## tin monoxide (Pmn21, no. 31), two-dimensional crystal, layer number N = 1
HSE06@PBE results
E_vac − E_VBM: 6.03 eV
experiment: SnO (P4/nmm): ionisation energy = 4.65 eV (film, p-type, measured in air, photoelectron spectroscopy in air)

## (11-20) K4SeTe surface (R-3m, no. 166), 11.1 Å slab
PBEsol+D3(BJ) results
E_vac − E_VBM: 3.77 eV